First-principles data

crystal; space group; functional; mean distance from the Mo site to its 2 nearest neighbours [Å]
ClMoO3Rb; No. 11; r²SCAN; 1.683